Computed values

We ran r2SCAN on Mg2NbN3 [P2_1/c] and found that its compression modulus is 167 GPa.
We ran PBEsol on Y2AuS [Cmcm] and found that its total magnetic moment per atom is 0.00 Bohr magnetons per atom.
We ran r2SCAN on ZnTi6N4 [P6_3/mmc] and found that its volume is 11.5 Å^3/atom.
When BaTiOF4 [Pbcm] is calculated with HSE06, the theoretical E_gap is 5.19 eV.
When CdSeO4 [F-43m] is calculated with r2SCAN, the theoretical E_gap is 3.12 eV.
We ran r2SCAN on Zr4Co2In4Sn [P2/m] and found that its compression modulus is 101 GPa.
When σ-Ta2Al [P42/mnm] (double counting: fixed, bands: r2scan, kelvin: 600) is calculated with r2SCAN+DMFT at 600 K with a fixed double counting, the magnetic-ion character at the poorer band edge in DMFT, set to 0 if gapless or if a wide band determines the gap is 0.00 %.
When the Sc3AlO6 (11-23) surface [R-3] is calculated with PBEsol, the E_surf is 1.45 J m⁻².
We ran r2SCAN+rVV10 on NaAsS2 [P21/c] and found that its formation enthalpy is -0.72 eV atom⁻¹.
When LaHf3N4 [R-3m] is calculated with r2SCAN, the formation enthalpy is -1.84 eV atom⁻¹.
We ran r2SCAN on ThIrBi [F-43m] and found that its ρ_calc is 13.22 g/cm³, its energy above the lowest-energy combination of other phases is -81 meV per atom, its E_coh per atom is 5.98 eV atom⁻¹ and its total DOS at the Fermi energy is 0.01 per eV per atom.
When the (10-11) surface of BaSr2O3 [P-3m1] is calculated with r2SCAN, the E_surf is 0.70 J m⁻².
We ran G0W0 with spin-orbit coupling on In3AsTe3 [Cm] and found that its theoretical E_gap is 0.41 eV.
We ran HSE06 on Ag3PSe4 [Pmn2_1] and found that its theoretical direct band gap is 1.54 eV.
We ran r2SCAN+rVV10 on the CsHS2O7 (001) surface [P-1] and found that its E_surf is 0.16 J m⁻².
When the Au2SnSeS2 (100) surface [Cmc2_1] is calculated with r2SCAN+rVV10, the E_surf is 0.19 J m⁻².